Simulation summary

* cubic wolfram (space group #229), random substitution of tungsten by silver, 3.0 defects per 100 lattice sites: r2SCAN on PBEsol geometries density of states at the Fermi level 0.44 states/(eV atom)